Simulation summary

open-framework Si (Si24) (space group Cmcm), Zn substituting for Si (site 1 of 3), 1 in 60 by HSEsol (remark: doubtful: the cell isn't fully relaxed) → calculated widest gap near the Fermi level 0.415 eV, calculated gap between filled and empty levels 0.000 eV, net spin moment of the cell 1.5 μB, largest spin moment on one atom 0.224 μB [measured: undoped Si (open-framework Si24, Cmcm): band gap = 1.3 eV (quasidirect)]
ordered Ga0.4Al0.6Sb (space group I-4m2), (1 0 0)-oriented surface, 6.5 Å slab by HSE06 hybrid DFT → calculated smallest direct gap 1.053 eV
Bi3Au4Na2Rb6Sb (space group Cm) by HSE06 hybrid DFT → formation energy -0.4 eV per atom
Sc2S3 (space group Fddd), (0 0 1)-oriented surface, 21.8 Å slab by DFT (PBEsol) → electron affinity 4.4 eV
Cu3Si2 (space group R-3m), (10-11)-oriented surface, 4.6 Å slab by HSE06 hybrid DFT (remark: doubtful) → density of states within about 0.2 eV of the Fermi level 0.217 states/eV per atom
Sn4Pd3IrCa2 (space group P-4m2), bismuth replacing tin (site 1 of 3), substituted fraction x = 1/16 by optPBE-vdW (remark: doubtful: it includes the strain energy of another functional's geometry) → substitution energy 0.5 eV
CoFe5Mn2 (space group R3m) by DFT (PBEsol) → density of states within about 0.4 eV of the Fermi level 1.575 states/eV per atom
La8P4S3 (space group C2/m), neutral lanthanum vacancy (next to 3 P and 3 S), 30-atom cell, chemical potentials of the pure elements by SCAN (remark: doubtful: it includes the strain energy of another functional's geometry) → formation energy 4.2 eV